First-principles data

CaTi2Pt2 [I4/mmm] was studied in r²SCAN, where its electric field gradient Vzz at Pt equals -22.5 ×10²¹ V/m² and its EFG asymmetry (Pt) equals 0.00.